monoclinic S3Zr (P21/m, monoclinic), lead substitutional on zirconium, 1/8 substitution
functional: PBEsol
net spin moment of the cell: 1.998 μB
largest spin moment on one atom: 0.223 μB

monoclinic Cl2Mn2S (C2/m, monoclinic), neutral sulfur vacancy defect, 30-atom supercell
functional: r2SCAN
net spin moment of the cell: 0.000 μB
largest spin moment on one atom: 4.466 μB

orthorhombic GeLa2S5 (Pbam, orthorhombic), neutral germanium vacancy defect, 32-atom supercell
functional: r2SCAN-L
net spin moment of the cell: 0.006 μB
largest spin moment on one atom: 0.002 μB

ilmenite-type NiO3Ti, scandium substitutional on nickel, x_Sc = 12.5%
functional: r2SCAN
remark: not the ground state
net spin moment of the cell: 13 μB
largest spin moment on one atom: 1.632 μB

LiFeSn2O6 (C2/c), Cd substituting for Fe, 1 in 4
functional: r2SCAN
remark: not the ground state
net spin moment of the cell: 14 μB
largest spin moment on one atom: 3.946 μB

monoclinic As2LiO7Sc (C2, monoclinic), nitrogen substitutional on oxygen (site 1 of 4), 1/21 substitution
functional: r2SCAN
net spin moment of the cell: 1 μB
largest spin moment on one atom: 0.660 μB

triclinic As7GaIn7P (P1, triclinic), neutral arsenic vacancy defect (site 2 of 7), 32-atom supercell
functional: r2SCAN
remark: doubtful
net spin moment of the cell: 0.444 μB
largest spin moment on one atom: 0.056 μB

scheelite-type CaMoO4, platinum substitutional on molybdenum, 1/4 substitution
functional: PBEsol
net spin moment of the cell: 2 μB
largest spin moment on one atom: 0.576 μB